DFT results

perovskite PbTiO3 with 2 Zr for Ti in 8 formula units, one quasi-random cell, stress-free
functional: HSE06 on r2SCAN+rVV10 geometries
remark: not checked against measurements; functionals give different forms of the perovskite cell
relative energy ΔE referenced to 0.75 perovskite PbTiO<sub>3</sub> and 0.25 perovskite PbZrO<sub>3</sub>: 16.0 meV per formula unit